Computed values

A Zn atom occupying a Ga lattice site (Zn_{Ga}) (next to 4 As) in monoclinic Al2Ga3P3As2 (Cm) (substitution level 1/9) was studied in PET-MAD-S 1.6 (machine-learned potential), where its substitution energy equals 0.62 eV.
A C atom occupying a N lattice site (C_{N}) (next to 4 Sc and 2 Y) in tetragonal ScYN2 (P4/mmm) (substitution level 1/16) was studied in MACE-MPA-0 (machine-learned potential), where its substitution energy equals 3.24 eV.
A Sb atom occupying a Se lattice site (Sb_{Se}) (site 1 of 3) in trigonal Cd2SSe (P3m1) (substitution level 1/9) was studied in MACE-MPA-0 (machine-learned potential), where its substitution energy equals 1.78 eV.
Within SCAN, Bi substituting for Sn (site 2 of 2) in SnO2 (Cmmm) (under +1% of biaxial strain in the (110) plane, 1 in 8) (remark: doubtful: it includes the strain energy of another functional's geometry) is found to have a substitution energy of 3.36 eV.